monoclinic In2Si2O7 (indium disilicate) in C2/m, #12, substitutional lithium on the silicon site, 1 in 6
functional: HISS
remark: doubtful
calculated max. energy gap near E_F: 1.561 eV

cubic MgNbRuAl(110) surface in F-43m, #216, 8.8 Å film
functional: PBEsol
vacuum work function: 4.18 eV

orthorhombic Fr2CrSe2 in Ibam, #72
functional: mBEEF
DOS near E_F (about ±0.4 eV): 0.365 states/eV per atom
spin polarisation of the electronic states near the Fermi level: 100 %
highest spin magnetic moment among all atomic sites: 3.797 μ_B

cubic Ba3GeO5 in P-43m, #215, substitutional gallium on the germanium site, 1 in 4
functional: PBEsol
M_tot per cell: 1 μ_B
highest spin magnetic moment among all atomic sites: 0.236 μ_B

Na2TlPO4 in I-42m, S substituting for O, 1 in 16
functional: r2SCAN+D4
remark: doubtful: it includes the strain energy of another functional's geometry
substitution energy: 2.63 eV

tetragonal CsMg4As3 in P4/mmm, #123
functional: HSE06
calculated max. energy gap near E_F: 1.830 eV
calculated gap between the highest occupied and lowest unoccupied levels: 1.830 eV

triclinic TiPtSeSTe2 in P1, #1
functional: r2SCAN+rVV10
V/N: 23.6 A^3/atom

monoclinic Cd3Zn3Te3SSe2 in Cm, #8
functional: HSE06
average bond length from S to its 4 closest atoms: 2.476 Å
average bond length from Te to its 4 closest atoms: 2.728 Å

monoclinic NbSi3C4 in Pm, #6, substitutional nitrogen on the carbon site (site 1 of 8), 1 in 16
functional: LDA
remark: doubtful: it includes the strain energy of another functional's geometry
substitution energy: -2.71 eV

tetragonal Ag5Cu2 in I4/mmm, #139, neutral silver vacancy (site 3 of 3), 35-atom cell, Ag-rich
functional: PET-MAD-S 1.6 (machine-learned potential)
energy of formation: 0.89 eV

hexagonal C40 titanium disilicide, substitutional tantalum on the titanium site, 16.7% Ta
functional: BEEF-vdW
DOS near E_F (about ±0.4 eV): 0.374 states/eV per atom

triclinic Mg4Pb4TeS3Se4 in P1, #1
functional: r2SCANh
calculated band gap: 1.50 eV

orthorhombic MgTe2 (magnesium ditelluride) in Pnnm, #58, (010) slab, 14.1 Å film
functional: HISS+SOC
ionization potential (IP): 5.39 eV

orthorhombic Ca2IrNi4Sb3 in C222, #21, substitutional silver on the nickel site (site 3 of 3), 1 in 12
functional: r2SCAN+rVV10
substitution energy: 0.83 eV

epsilon-gallium selenide, substitutional rhodium on the gallium site (site 1 of 2), 1 in 16
functional: rVV10
remark: doubtful
substitution energy: 1.70 eV

Ag4Zn in C2/m, (110) surface, 10.2 Å film
functional: r2SCAN
surface energy σ: 1.13 J/m^2

monoclinic In2Ga5P4As3 in Cm, #8, substitutional zinc on the gallium site (site 2 of 5), 1 in 10
functional: r2SCAN
cell parameter a: 17.65 Å
unit-cell parameter b: 3.947 Å
c: 9.843 Å
⟨d_NN⟩ (dopant site, 4-fold coordination): 2.407 Å
ΔV_atom/V_atom: -0.354 %

CaTlSbCl6 in P312
functional: PBEsol
static relative permittivity: 12.2

monoclinic Zn2SiF8(001) surface in C2/m, #12, 8.5 Å film
functional: HSE06
surface energy σ: 0.13 J/m^2

fcc iridium(311) surface, 10.4 Å film
functional: r2SCAN+SOC
DOS near E_F (about ±0.2 eV): 1.055 states/eV per atom

4Hb-TaSe2 in P63/mmc, In substituting for Ta (site 1 of 2), 1 in 16
functional: LDA
remark: doubtful: it includes the strain energy of another functional's geometry
substitution energy: 2.51 eV

wurtzite silicon carbide, substitutional lithium on the silicon site, 1 in 36
functional: r2SCAN+D3(BJ)
M_tot per cell: 3 μ_B
highest spin magnetic moment among all atomic sites: 0.368 μ_B

orthorhombic Ni5Si in Pmmn, #59
functional: PBEsol
DOS near E_F (about ±0.4 eV): 1.245 states/eV per atom
spin polarisation of the electronic states near the Fermi level: -4.21 %
Voigt–Reuss–Hill shear modulus: 84.65 GPa
Young's modulus (Voigt–Reuss–Hill average): 227.1 GPa
highest spin magnetic moment among all atomic sites: 0.060 μ_B
polycrystalline Poisson's ratio ν (Hill average): 0.342

beta-germanium nitride in P63/m, #176, substitutional nickel on the germanium site, 4.17% Ni
functional: HSE06
remark: doubtful
calculated max. energy gap near E_F: 1.113 eV

orthorhombic Ti3Pt2Zn in Pmma, #51, substitutional zirconium on the titanium site (next to 4 Pt, 4 Ti and 4 Zn), 1 in 12
functional: PBEsol
cell parameter a: 13.54 Å
unit-cell parameter b: 2.819 Å
c: 4.760 Å
⟨d_NN⟩ (dopant site, 12-fold coordination): 2.800 Å
ΔV_atom/V_atom: 1.636 %

hexagonal pentatitanium trisilicide, substitutional copper on the silicon site, 8.33% Cu
functional: r2SCAN
DOS near E_F (about ±0.4 eV): 0.677 states/eV per atom

eulytine (bismuth orthosilicate)
functional: r2SCAN+D3(BJ)-ATM
enthalpy of formation: -2.21 eV per atom

In2GaP2As in Pm, neutral In vacancy (site 2 of 4), 24-atom cell, from the pure elements
functional: r2SCAN+D4
energy of formation: 4.41 eV

MgIn9Ga2 in P4/mmm, Tl substituting for Ga, 1 in 4
functional: LDA
DOS near E_F (about ±0.4 eV): 0.429 states/eV per atom

monoclinic Mo2CoNi3Si6 in Pm, #6
functional: MACE-MPA-0 (machine-learned potential)
V/N: 13.6 A^3/atom

hexagonal Mg2Zr3Pd3 in P63/mcm, #193, neutral zirconium-on-magnesium antisite, 32-atom cell
functional: SG4
DOS near E_F (about ±0.4 eV): 0.879 states/eV per atom

HfTiCu in I4mm, (110) surface, 6.4 Å film
functional: PBEsol
surface energy σ: 2.15 J/m^2